Computed values

AlZn₃Sc₂ in P6₃/mmc by DFT-PBEsol -> volume 16.5 Å³ per atom
CdPb₃S₄ in Pm-3m by BLYP -> volume 27.8 Å³ per atom